{"compound": "tetragonal HgInAlTe4 (mercury indium aluminum telluride)", "space_group": "I-4", "method": "r2SCAN", "magnetic moment [μB/atom]": 0.00}